First-principles data

According to revM06, GaAlB2P4 in Amm2 (-3% biaxial strain in the (001) plane, other dimensions held) has a calculated smallest direct gap of 2.659 eV, an energy relative to the unstrained cell of 26.45 meV/atom and a mean in-plane stress, positive in tension of -9.467 GPa.

According to HSE06+D3(BJ), ZnBiI in Cmcm has a calculated smallest direct gap of 0.551 eV.

Experiment gives unstrained BaAl2O4 (P63) a band gap of 5.8 eV (approximate). According to HISS, barium aluminum oxide (BaAl2O4) in C2 (-3.6% uniaxial strain along [001]) has a calculated smallest direct gap of 7.010 eV.

According to HSE06, Ba2ZnH6 in P-3m1 (+2.4% biaxial strain in the (0001) plane, other dimensions held) has a calculated smallest direct gap of 2.527 eV.

At the HSE06+D3 level, Swarts reagent (SbF3) in Ama2 (at 1.5 GPa) shows a calculated smallest direct gap of 6.110 eV.

When Cu2HgSnSe4 (I-42m) is measured, the band gap is 0.17 eV (tetragonal). According to HSE06, stannite-type Cu2HgSnSe4 has a calculated smallest direct gap of 0.342 eV.

At the GLLB-SC level, HfZr4Se10 in P-3m1 shows a calculated smallest direct gap of 1.854 eV.

At the HSE06 level, Pd2Cl5F3 in Cm (-3.6% biaxial strain in the (001) plane, other dimensions held) (remark: doubtful) shows a calculated smallest direct gap of 1.219 eV.

At the r2SCAN+rVV10 level, YAlSe3 in R3m (on the lattice of BiAlSe3) shows a calculated smallest direct gap of 2.315 eV.

Experiment gives unstrained ZnS (2H, P63mc) a band gap of 3.91 eV (2 K, gap at Gamma). According to HSE06, wurtzite zinc monosulfide in P63mc (+4.5% shear strain between [1-100] and [0001]) has a calculated smallest direct gap of 3.271 eV, an energy relative to the unstrained cell of 3.649 meV/atom and a shear stress of 1.299 GPa.

According to B1WC, IrSiTe in P21/c has a calculated smallest direct gap of 1.998 eV.

According to HSE06, Sn2Cd3SSe4 in Imm2 has a calculated smallest direct gap of 2.139 eV.

At the r2SCAN0 level, MgGa2GeN4 in Pm (on the lattice of MgAl2GeN4) shows a calculated smallest direct gap of 4.274 eV.

At the HSE06 level, Li2AuCl in Fm-3m shows a calculated smallest direct gap of 1.282 eV.

At the r2SCAN+D3(BJ)-ATM level, Rb3YCl6 in R-3 shows a calculated smallest direct gap of 5.888 eV.

According to rev-vdW-DF2, Na3Hg2In3Te8 in P-4 (at 1.5 GPa) has a calculated smallest direct gap of 0.554 eV.